DFT-r2SCAN gives hexagonal Pd₆Sn₂Se (space group P6̄2m) a Fermi-level density of states of 0.28 per eV per atom. DFT-r2SCAN gives Pd8In2S (space group Immm) a Fermi-level density of states of 0.45 per eV per atom. DFT-r2SCAN predicts that FeIr2Al8 (space group Immm) has a Fermi-level density of states of 0.17 per eV per atom. DFT-r2SCAN gives tetragonal CaNiAl₆ (space group P4/mmm) a Fermi-level density of states of 0.32 per eV per atom.